First-principles data

Compound & Symmetry & Case & Method & Remark & Isotropic ¹⁷⁷Hf hyperfine coupling a [MHz] & Axial ¹⁷⁷Hf hyperfine coupling b (A∥ = a + 2b) [MHz] \\
\hline
monoclinic HfO2 & P21/c & Cu on Hf's site, charge 0, spin 1/2, about C1 symmetry, nucleus: Hf with 7 O at 2.06 to 2.16 Å, 2.06 Å from the atom with the most spin & r2SCAN on HSE06 geometries & hardly checked against measurements for such a metal; a lower, rearranged state exists; the isotropic part lacks core polarization & -23.7 & 0.68 \\